Simulation summary

When an In atom (bonded to 6 O; 3.91 Å from the defect) at interstitial H (charge -1; as H on metal; nearest metals In at 1.8 Å, Zn at 2.1 Å, In at 2.8 Å, Ga at 3.1 Å and Zn at 3.3 Å) in melt-quenched amorphous InGaZnO₄ (quench rate 270 K/ps) is calculated with HSE06 on r2SCAN geometries (remark: such values missed their lab check, which had only other elements; a learned potential made the glass; usually not the lowest form at this charge; includes a lasting rearrangement of the glass), the ¹¹⁵In quadrupole coupling C_Q (eQV_zz/h) is -250 MHz. We ran PBEsol (partly with r2SCAN force constants) + T-matrix and Boltzmann transport on a F_O center in MgO in Fm-3m, no. 225 (defect charge +1, carrier-phonon scattering not included) (remark: the same calculation in r2SCAN missed its lab check on dopants that give free carriers; the defect's scattering is probably a little low) and found that its defect density threshold for 10% suppression of κ_ph at T = 300 K is 1.1e+20 cm⁻³. We ran ωB97X-D3(BJ) on gaseous GeHF2⁺ (singlet, cation of: difluorogermyl radical) and found that its zero point energy (ZPE) is 0.334 eV. We ran rev-vdW-DF2 on Cu substituting for one Pt atom at a depth of 1.0 Å in Si-terminated PtSi(011) (axis convention b < a < c) (remark: this method missed its lab check on pure metals) and found that its substitutional formation energy E_form (Cu supplied by solid copper, Pt removed to solid platinum) is 1.42 eV and its E_seg (vs. equivalent site 4.0 Å deep, negative when this site is preferred) is 0.02 eV.